According to PET-OMAD-S (machine-learned potential), BaPd2Si [#194] has a volume of 22 Å³/atom.